Calculated properties

At the DFT (r2SCAN) level, monoclinic C3 Nb4 Si3 Ti2 (C2/c, no. 15) shows a V_zz at the Ti nucleus of -0.40 ×10²¹ V/m², a quadrupole asymmetry parameter for titanium of 0.27, a modulus of the titanium nuclear quadrupole coupling e²Qq/h of 2.40 MHz and a highest pure quadrupole resonance frequency of titanium of 0.510 MHz.

At the r²SCAN+rVV10 level, C5H10ErNO8 (P21) shows a V_zz at the N nucleus of 2.32 ×10²¹ V/m², a quadrupole asymmetry parameter for nitrogen of 0.34, a modulus of the nitrogen nuclear quadrupole coupling e²Qq/h of 1.15 MHz and a highest pure quadrupole resonance frequency of nitrogen of 0.959 MHz.

At the DFT (r2SCAN) level, monoclinic ordered CaHf0.5Zr0.5N2 (P2/m, no. 10) shows a V_zz at the Hf nucleus of 6.72 ×10²¹ V/m², a quadrupole asymmetry parameter for hafnium of 0.08, a modulus of the hafnium nuclear quadrupole coupling e²Qq/h of 548 MHz, a highest pure quadrupole resonance frequency of hafnium of 117 MHz, a V_zz at the Zr nucleus of 3.18 ×10²¹ V/m² and a quadrupole asymmetry parameter for zirconium of 0.09.

At the r²SCAN+rVV10 level, orthorhombic Ba2 Ge1 In1 Te5 (Cmc2_1, no. 36) shows a V_zz at the In nucleus of 5.55 ×10²¹ V/m², a quadrupole asymmetry parameter for indium of 0.17, a modulus of the indium nuclear quadrupole coupling e²Qq/h of 104 MHz, a highest pure quadrupole resonance frequency of indium of 17.2 MHz, a V_zz at the Ge nucleus of -7.64 ×10²¹ V/m² and a quadrupole asymmetry parameter for germanium of 0.05.